Computed values

compound & symmetry & case & functional & DOS within ~0.2 eV of E$_{F}$ [states/eV per atom] \\
\hline
Ni$_{3}$AuZn$_{2}$ & P4/mmm & (110)-oriented surface, t$_{film}$ = 7.9 Å & vdW-DF-cx & 0.525 \\